DFT results

Q: What does r2SCAN+rVV10 give for a bilayer of α-In2Se3 (fourfold side down) sliding from AbBcA BaAcB to AbBcA CbBaC stacking (sites lettered from the bottom, anions in capitals) (remark: not checked against measurements; rough, as the gap is nearly or fully closed; a layer's own planes slip at some shifts, so it may keep its form only by symmetry)?
A: The change in the electrostatic potential offset (upper vacuum plateau minus lower) is -9.9 mV, the 2D ferroelectric polarization (half the magnitude of the out-of-plane dipole change per area on switching) is 0.044 pC/m, the interlayer binding energy (in AbBcA BaAcB stacking) is 15.72 meV/Å² and the peak interlayer shear stress (out of AbBcA BaAcB stacking) is 309 MPa.